At the rev-vdW-DF2 level, C/NiSi(010) (atomic adlayer, Ni/Si-terminated surface, b < a < c) (1.16 nm² cell) (remark: not checked against measurements; the surface itself rearranges) shows an E_f per adsorbate at 8.7 nm⁻² (average, referenced to CH4(g) and H2(g)) of 2.31 eV, an E_f per adsorbate at 10.4 nm⁻² (average, referenced to CH4(g) and H2(g)) of 2.39 eV and an E_f per adsorbate at 11.3 nm⁻² (average, referenced to CH4(g) and H2(g)) of 2.47 eV. According to RPBE//rev-vdW-DF2, an adlayer of SiH on Si-terminated PtSi(011) (axes b < a < c) (1.58 nm² cell) (remark: not checked against measurements; the surface itself rearranges; a forced packing, past saturation) has an E_f per adsorbate at 12.7 nm⁻² (average, referenced to SiH4(g) and H2(g)) of 0.33 eV. At the r2SCAN+rVV10//rev-vdW-DF2 level, an adlayer of atomic I on Al/Rh-terminated RhAl(110) (1.01 nm² cell) (remark: not checked against measurements) shows an adlayer formation energy per adsorbate at 6.9/nm², with gas-phase I2 as the reference state of -1.65 eV and an adlayer formation energy per adsorbate at 7.9/nm², with gas-phase I2 as the reference state of -1.46 eV. At the rev-vdW-DF2 level, an adlayer of OH on Mo(110) (1.12 nm² cell) (remark: at best metastable in rev-vdW-DF2) shows an E_f per adsorbate at 15.2 nm⁻² (average, referenced to H2O(g) and H2(g)) of -1.09 eV. According to optB88-vdW//rev-vdW-DF2, an adlayer of CH3C on N-terminated ε-TaN(10-11) (1.12 nm² cell) (remark: not checked against measurements; the surface itself rearranges; at best metastable in rev-vdW-DF2; lies above a mixture of thinner and denser layers in rev-vdW-DF2) has an E_f per adsorbate at 8.9 nm⁻² (average, referenced to CH4(g) and H2(g)) of 2.17 eV. At the RPBE//rev-vdW-DF2 level, the CH3C(ads) layer on ZrSi2(021) (Si-term., c < a < b) (0.92 nm² cell) (remark: not checked against measurements; the surface itself rearranges) shows an E_f per adsorbate at 8.7 nm⁻² (average, referenced to CH4(g) and H2(g)) of 3.14 eV and an E_f per adsorbate at 9.8 nm⁻² (average, referenced to CH4(g) and H2(g)) of 3.35 eV. According to RPBE//rev-vdW-DF2, Al(CH3) adlayer on the Ni(111) surface (0.85 nm² cell) (remark: not checked against measurements; at best metastable in rev-vdW-DF2; lies above a mixture of thinner and denser layers in rev-vdW-DF2) has a mean formation energy per adsorbate at 11.8 per nm², against Al(s), CH4(g) and H2(g) of 0.71 eV. At the r2SCAN+rVV10//rev-vdW-DF2 level, an adlayer of atomic N on Al-terminated Al3Ti(110) (1.4 nm² cell) (remark: not checked against measurements; the surface itself rearranges; lies above a mixture of thinner and denser layers in rev-vdW-DF2) shows an adlayer formation energy per adsorbate at 6.4/nm², with gas-phase N2 as the reference state of -1.45 eV and an adlayer formation energy per adsorbate at 8.6/nm², with gas-phase N2 as the reference state of -1.54 eV. According to RPBE//rev-vdW-DF2, an adlayer of atomic F on Si-terminated IrSi(011) (axes b < a < c) (1.57 nm² cell) (remark: not checked against measurements; the surface itself rearranges; lies above a mixture of thinner and denser layers in rev-vdW-DF2; may be far too high, as forms that rebuild the surface were set aside) has an adlayer formation energy per adsorbate at 10.2/nm², with gas-phase F2 as the reference state of -3.30 eV. According to r2SCAN+rVV10//rev-vdW-DF2, an adsorbate layer of CH3O on CoSi2(111) with Si termination (1.12 nm² cell) (remark: not checked against measurements) has an adsorbate formation energy, averaged over all adsorbates at 0.9/nm², with respect to CH4(g), H2O(g) and H2(g) of 0.31 eV. At the RPBE//rev-vdW-DF2 level, atomic nitrogen adsorbed as a layer on Ru(10-11) (0.93 nm² cell) (remark: the surface itself rearranges) shows an adlayer formation energy per adsorbate at 15.1/nm², with gas-phase N2 as the reference state of 0.52 eV and an adlayer formation energy per adsorbate at 16.2/nm², with gas-phase N2 as the reference state of 0.64 eV. At the rev-vdW-DF2 level, an atomic P adlayer on Si-terminated hexagonal MoSi2(10-11) (1.07 nm² cell) (remark: not checked against measurements; the surface itself rearranges) shows an E_f per adsorbate at 7.5 nm⁻² (average, referenced to PH3(g) and H2(g)) of -0.84 eV, an E_f per adsorbate at 9.4 nm⁻² (average, referenced to PH3(g) and H2(g)) of -0.72 eV, an E_f per adsorbate at 11.2 nm⁻² (average, referenced to PH3(g) and H2(g)) of -0.63 eV, an E_f per adsorbate at 13.1 nm⁻² (average, referenced to PH3(g) and H2(g)) of -0.54 eV and an E_f per adsorbate at 15.0 nm⁻² (average, referenced to PH3(g) and H2(g)) of -0.42 eV. According to RPBE//rev-vdW-DF2, Cp-covered Ir(111) (1.61 nm² cell) (remark: not checked against measurements) has an E_f per adsorbate at 0.6 nm⁻² (average, referenced to CH4(g) and H2(g)) of 5.57 eV, an E_f per adsorbate at 1.2 nm⁻² (average, referenced to CH4(g) and H2(g)) of 5.68 eV, an E_f per adsorbate at 1.9 nm⁻² (average, referenced to CH4(g) and H2(g)) of 5.78 eV, an E_f per adsorbate at 2.5 nm⁻² (average, referenced to CH4(g) and H2(g)) of 5.92 eV, an E_f per adsorbate at 3.1 nm⁻² (average, referenced to CH4(g) and H2(g)) of 6.48 eV and an E_f per adsorbate at 3.7 nm⁻² (average, referenced to CH4(g) and H2(g)) of 6.80 eV. At the RPBE//rev-vdW-DF2 level, an adlayer of NH2 on Si-terminated Mo5Si3(110) (1.01 nm² cell) (remark: not checked against measurements) shows an E_f per adsorbate at 1.0 nm⁻² (average, referenced to NH3(g) and H2(g)) of -0.76 eV, an E_f per adsorbate at 4.0 nm⁻² (average, referenced to NH3(g) and H2(g)) of -0.54 eV, an E_f per adsorbate at 6.0 nm⁻² (average, referenced to NH3(g) and H2(g)) of -0.40 eV, an E_f per adsorbate at 8.0 nm⁻² (average, referenced to NH3(g) and H2(g)) of -0.17 eV and an E_f per adsorbate at 14.9 nm⁻² (average, referenced to NH3(g) and H2(g)) of 0.57 eV. At the r2SCAN+rVV10//rev-vdW-DF2 level, an adlayer of EtCp on Ni-terminated δ-Ni2Si(100) (axes b < a < c) (1.57 nm² cell) (remark: not checked against measurements) shows an E_f per adsorbate at 0.6 nm⁻² (average, referenced to CH4(g) and H2(g)) of 6.09 eV, an E_f per adsorbate at 1.3 nm⁻² (average, referenced to CH4(g) and H2(g)) of 6.12 eV, an E_f per adsorbate at 1.9 nm⁻² (average, referenced to CH4(g) and H2(g)) of 6.17 eV, an E_f per adsorbate at 2.5 nm⁻² (average, referenced to CH4(g) and H2(g)) of 6.44 eV and an E_f per adsorbate at 3.8 nm⁻² (average, referenced to CH4(g) and H2(g)) of 7.23 eV. At the rev-vdW-DF2 level, an adlayer of iPr-amd on Co/Si-terminated CoSi(100) (1.56 nm² cell, iPr-amd: N,N'-diisopropylacetamidinate) (remark: not checked against measurements) shows an adsorbate formation energy, averaged over all adsorbates at 0.6/nm², with respect to CH4(g), NH3(g) and H2(g) of 4.66 eV, an adsorbate formation energy, averaged over all adsorbates at 1.3/nm², with respect to CH4(g), NH3(g) and H2(g) of 4.65 eV and an adsorbate formation energy, averaged over all adsorbates at 1.9/nm², with respect to CH4(g), NH3(g) and H2(g) of 5.00 eV. At the RPBE//rev-vdW-DF2 level, tetragonal WSi2(112) slab with Si termination and a CH3C adsorbate layer (1.24 nm² cell) (remark: not checked against measurements; the surface itself rearranges; a forced packing, past saturation) shows an E_f per adsorbate at 9.6 nm⁻² (average, referenced to CH4(g) and H2(g)) of 3.21 eV. According to rev-vdW-DF2, CH3C adsorbed on N/Ti-terminated TiN(100) (1.07 nm² cell) (remark: not checked against measurements) has an E_f per adsorbate at 7.5 nm⁻² (average, referenced to CH4(g) and H2(g)) of 3.08 eV, an E_f per adsorbate at 8.4 nm⁻² (average, referenced to CH4(g) and H2(g)) of 3.18 eV, an E_f per adsorbate at 9.3 nm⁻² (average, referenced to CH4(g) and H2(g)) of 3.30 eV and an E_f per adsorbate at 11.2 nm⁻² (average, referenced to CH4(g) and H2(g)) of 3.52 eV. According to rev-vdW-DF2, an adlayer of NH2 on Si-terminated TaSi2(10-12) (1.53 nm² cell) (remark: not checked against measurements; the surface itself rearranges; lies above a mixture of thinner and denser layers in rev-vdW-DF2; may be far too high, as forms that rebuild the surface were set aside) has an E_f per adsorbate at 14.4 nm⁻² (average, referenced to NH3(g) and H2(g)) of -0.34 eV. According to r2SCAN+rVV10//rev-vdW-DF2, adsorbed layer of F atoms on Si-terminated Mo3Si(110) (1.35 nm² cell) (remark: not checked against measurements; the surface itself rearranges) has an adlayer formation energy per adsorbate at 8.9/nm², with gas-phase F2 as the reference state of -3.91 eV, an adlayer formation energy per adsorbate at 11.8/nm², with gas-phase F2 as the reference state of -3.89 eV and an adlayer formation energy per adsorbate at 14.8/nm², with gas-phase F2 as the reference state of -3.85 eV. At the optB88-vdW//rev-vdW-DF2 level, an adlayer of atomic Si on Si-terminated TiSi(210) (axes b < c < a) (0.97 nm² cell) (remark: not checked against measurements) shows an E_f per adsorbate at 1.0 nm⁻² (average, referenced to SiH4(g) and H2(g)) of 0.14 eV, an E_f per adsorbate at 14.4 nm⁻² (average, referenced to SiH4(g) and H2(g)) of -0.17 eV, an E_f per adsorbate at 15.4 nm⁻² (average, referenced to SiH4(g) and H2(g)) of -0.12 eV and an E_f per adsorbate at 16.4 nm⁻² (average, referenced to SiH4(g) and H2(g)) of -0.06 eV. At the RPBE//rev-vdW-DF2 level, CN adsorbed on Si/Ti-terminated Ti5Si3(0001) (1.44 nm² cell) (remark: not checked against measurements; the surface itself rearranges; at best metastable in rev-vdW-DF2; its magnetic state may differ from rev-vdW-DF2's; the program warned about an electronic state) shows an adsorbate formation energy, averaged over all adsorbates at 9.7/nm², with respect to CH4(g), NH3(g) and H2(g) of 2.73 eV. According to r2SCAN+rVV10//rev-vdW-DF2, adsorbed layer of N atoms on Si-terminated NbSi2(10-12) (1.53 nm² cell) (remark: not checked against measurements; the surface itself rearranges; at best metastable in rev-vdW-DF2) has an adlayer formation energy per adsorbate at 12.4/nm², with gas-phase N2 as the reference state of -0.94 eV. According to r2SCAN+rVV10//rev-vdW-DF2, H-covered θ-CuAl2(001) surface with Al termination (atomic H adlayer) (1.46 nm² cell) (remark: not checked against measurements; the surface itself rearranges) has an adlayer formation energy per adsorbate at 13.7/nm², with gas-phase H2 as the reference state of -0.11 eV, an adlayer formation energy per adsorbate at 16.4/nm², with gas-phase H2 as the reference state of -0.10 eV and an adlayer formation energy per adsorbate at 24.0/nm², with gas-phase H2 as the reference state of -0.06 eV. At the optB88-vdW//rev-vdW-DF2 level, Al/Co-terminated CoAl(110) bearing a Cp adlayer (1.6 nm² cell) (remark: not checked against measurements; lies above a mixture of thinner and denser layers in rev-vdW-DF2) shows an E_f per adsorbate at 3.8 nm⁻² (average, referenced to CH4(g) and H2(g)) of 5.08 eV. At the optB88-vdW//rev-vdW-DF2 level, an adlayer of CH on Si-terminated TiSi2(111) in the C54 phase (1.36 nm² cell) (remark: not checked against measurements; the surface itself rearranges; at best metastable in rev-vdW-DF2) shows an E_f per adsorbate at 12.5 nm⁻² (average, referenced to CH4(g) and H2(g)) of 1.65 eV. According to RPBE//rev-vdW-DF2, atomic carbon adsorbed as a layer on Co(0001) (0.85 nm² cell) (remark: not checked against measurements) has an E_f per adsorbate at 1.2 nm⁻² (average, referenced to CH4(g) and H2(g)) of 2.35 eV. According to rev-vdW-DF2, CN adlayer on the Cu(111) surface (0.9 nm² cell) (remark: a forced packing, past saturation) has an adsorbate formation energy, averaged over all adsorbates at 14.4/nm², with respect to CH4(g), NH3(g) and H2(g) of 4.06 eV. According to r2SCAN+rVV10//rev-vdW-DF2, atomic hydrogen on the Ru/Si-terminated (110) face of CsCl-structured RuSi (0.97 nm² cell) (remark: not checked against measurements; the surface itself rearranges) has an adlayer formation energy per adsorbate at 20.6/nm², with gas-phase H2 as the reference state of -0.09 eV and an adlayer formation energy per adsorbate at 23.7/nm², with gas-phase H2 as the reference state of -0.03 eV. At the rev-vdW-DF2 level, atomic phosphorus adsorbed as a layer on Pt(111) (1.29 nm² cell) (remark: the surface itself rearranges; may be far too high, as forms that rebuild the surface were set aside) shows an E_f per adsorbate at 14.8 nm⁻² (average, referenced to PH3(g) and H2(g)) of -0.88 eV. According to rev-vdW-DF2, an adlayer of atomic Rh on Si-terminated MnP-type RhSi(011) (axes b < a < c) (1.58 nm² cell) (remark: not checked against measurements; the surface itself rearranges; lies above a mixture of thinner and denser layers in rev-vdW-DF2) has an average formation energy per adsorbate at a coverage of 7.6 nm⁻², relative to bulk Rh of 0.44 eV, an average formation energy per adsorbate at a coverage of 10.1 nm⁻², relative to bulk Rh of 0.38 eV and an average formation energy per adsorbate at a coverage of 15.2 nm⁻², relative to bulk Rh of 0.33 eV. According to RPBE//rev-vdW-DF2, an adlayer of acac on Sc/Si-terminated ScSi(010) (axes c < a < b) (1.16 nm² cell, acac: acetylacetonate) (remark: not checked against measurements; the program warned about an electronic state; may be far too high, as forms that rebuild the surface were set aside) has an adsorbate formation energy, averaged over all adsorbates at 4.3/nm², with respect to CH4(g), H2O(g) and H2(g) of 5.06 eV.